{"formula": "fluorinated monoclinic HfO2(001), with 7.6 bridging F per nm²", "case": "N atom (bonded to N, and to Hf of the surface) of intact adsorbed N2, coverage 0.95 per nm²", "xc": "r2SCAN on r2SCAN+rVV10 geometries", "remark": "one of several forms of this termination; the surface is metastable, as it has a lower form; less sure, as electrons probably drifted into a level that the hole pulls down", "final-state Bader charge of N, including the core-hole charge [e]": -0.64, "Bader electrons gained by the adsorbate upon core-hole creation (overestimates the charge transfer)": 0.45}
{"formula": "wurtzite AlN", "sg": "P63mc", "case": "Ca on Al's site next to Si on Al's site, charge 0", "xc": "r2SCAN", "Bader charge of one N atom 1.2 Å from the defect center [e]": -2.31, "Bader charge of one N atom 2.3 Å from the defect center [e]": -2.38, "Bader charge of one N atom 2.4 Å from the defect center [e]": -2.38, "Bader charge of one Al atom 2.6 Å from the defect center [e]": 2.40, "mean QTAIM charge q(N) of 2 atoms 2.7 Å from the centre of the defect [e]": -2.31, "Bader charge of one N atom 3.2 Å from the defect center [e]": -2.38}
{"formula": "h-BN", "sg": "P63/mmc", "case": "Mg on B's site next to a vacancy of B, at the measured lattice, charge -2", "xc": "r2SCAN", "mean QTAIM charge q(N) of 2 atoms 3.4 Å from the centre of the defect [e]": -2.24, "mean QTAIM charge q(B) of 2 atoms 3.6 Å from the centre of the defect [e]": 2.21, "mean QTAIM charge q(N) of 2 atoms 3.6 Å from the centre of the defect [e]": -2.21}
{"formula": "β-Si3N4(0001) with 6.0 NH2 and 6.0 NH per nm²", "case": "N atom (in a molecule with no bond to the surface; bonded to 2 C and Hf; accepting an H bond from N; one of 4 alike) of intact adsorbed Hf(NEtMe)4, coverage 0.67 per nm²", "xc": "r2SCAN on r2SCAN+rVV10 geometries", "ground-state QTAIM charge of N [e]": -1.31, "final-state Bader charge of N, including the core-hole charge [e]": -1.20, "Bader electrons gained by the adsorbate upon core-hole creation (overestimates the charge transfer)": 0.07, "CLS_max − CLS_min for N 1s over like atoms (initial state) [eV]": 0.25}
{"formula": "gallium(III) nitride", "case": "Sc_Ga–Ge_Ga center, charge +1, atom: N with 1 Ge at 1.86 Å, 2 Ga at 1.97 to 1.98 Å and 1 Sc at 2.10 Å, 1.9 Å from the defect", "xc": "r2SCAN", "N Bader charge q (ground state) [e]": -1.67, "Δq_Bader(N) relative to the pristine bulk [e]": -0.06}
{"formula": "hydroxyl-covered anatase TiO₂(001) with a terminal OH density of 4.7 × 10¹⁴ cm⁻²", "case": "N atom (bonded to 2 C) of intact adsorbed 1,2,4-triazole, coverage 0.78 per nm²", "xc": "r2SCAN on r2SCAN+rVV10 geometries", "remark": "the real surface's full reconstruction is left out", "ground-state QTAIM charge of N [e]": -1.25, "final-state Bader charge of N, including the core-hole charge [e]": -1.10, "Bader electrons gained by the adsorbate upon core-hole creation (overestimates the charge transfer)": 0.13}